DFT results

CaCdIn4Sn2 (P4/mmm)
functional: r2SCAN meta-GGA
ρ_calc: 6.72 g/cm^3
decomposition energy ΔEd (compound minus competing phases): 122 meV per atom
cohesive energy: 2.51 eV atom⁻¹
DOS at EF: 0.51 per eV per atom

CsICl₂ (R-3m, rhombohedral)
functional: r2SCAN+rVV10
ρ_calc: 4.00 g/cm^3
decomposition energy ΔEd (compound minus competing phases): -52 meV per atom
cohesive energy: 2.60 eV atom⁻¹
expt.: density 3.86 g/cm³

KTaW₂O₉ (Cm, monoclinic)
functional: r2SCAN meta-GGA
ρ_calc: 6.90 g/cm^3
decomposition energy ΔEd (compound minus competing phases): 44 meV per atom
cohesive energy: 6.40 eV atom⁻¹

BiThO₃(IO₃) (Pca2₁, orthorhombic)
functional: r2SCAN+D4
ρ_calc: 8.35 g/cm^3
decomposition energy ΔEd (compound minus competing phases): 11 meV per atom